## ordered Ba0.5Ca0.5IrO4 (space group C2, monoclinic)
r2SCAN results
computed band gap: 0.00 eV

## Hf3N (space group P6322, hexagonal)
SevenNet-l3i5 (machine-learned potential) results
shear modulus (Hill average): 55.97 GPa
Young's modulus (Hill average): 146.9 GPa
elastic constant C11: 194.9 GPa
elastic constant C12: 83.58 GPa
elastic constant C13: 102.5 GPa
elastic constant C33: 216.9 GPa